Computed values

## GaNO4 [I-4, #82], (100) surface, 9.1 Å thick film
r2SCAN results
electron affinity χ: 4.58 eV

## In2Ga2AlP5 [R3m, #160], (11-20) surface, 6.0 Å thick film
r2SCAN results
electron affinity χ: 4.77 eV

## GeBiSbTe4 [R3m, #160], sheet, layer number N = 1
optB88-vdW results
remark: doubtful
electron affinity χ: 4.25 eV

## molybdenum diselenide, sheet
LDA results
electron affinity χ: 4.01 eV

## CaBe2As2 [P-3m1, #164], (11-20) surface, 7.7 Å thick film
WC results
electron affinity χ: 2.62 eV

## Ga2SeS, sheet
PBEsol results
remark: doubtful
electron affinity χ: 3.72 eV

## In2GaAs2Sb [Imm2, #44], (010) surface, 12.9 Å thick film
PBEsol results
electron affinity χ: 4.05 eV

## HgZnTe2 [R3m, #160], (11-20) surface, 6.7 Å thick film
WC results
electron affinity χ: 3.95 eV

## SnSiO4 [P-421m], (100) surface, 6.8 Å film
PBE results
electron affinity χ: 5.69 eV

## GeSnO4 [Cmmm], (010) surface, 6.6 Å film
PBE results
electron affinity χ: 6.42 eV

## B2CS, sheet
LDA results
remark: doubtful
electron affinity χ: 3.44 eV

## zinc-blende InSb [F-43m], (110) surface, 11.4 Å film
HSE06 results
electron affinity χ: 3.73 eV
observed: electron affinity = 4.59 eV (single crystal, (110) face, photoelectric threshold minus gap)